Calculated properties

Task: estimate the GGA-PBEsol result for the SnRh4Sc5(110) surface [P4/mmm] (slab thickness = 8.9 Å).
Answer: electronic DOS in a window of about ±0.2 eV centered on the Fermi energy 0.732 states/eV per atom

Task: estimate the GGA-PBEsol result for Ge on the Al site (Ge_Al) in AlZn2Ca4 [R-3m] (substituted fraction x = 1/4).
Answer: electronic DOS in a window of about ±0.4 eV centered on the Fermi energy 0.682 states/eV per atom

Q: What does r2SCAN meta-GGA give for the NiIr3(110) surface [P4/mmm] (slab thickness = 7.6 Å)?
A: The mean nearest-neighbour distance is 2.544 Å, the vertical distance between the film's topmost and bottommost nuclei is 5.601 Å and the shortest interatomic distance is 2.517 Å.

Q: What does HSE06 hybrid DFT give for Ga4Sc2La [Immm] (remark: doubtful: it includes the strain energy of another functional's geometry)?
A: The ΔEf is -0.70 eV per atom.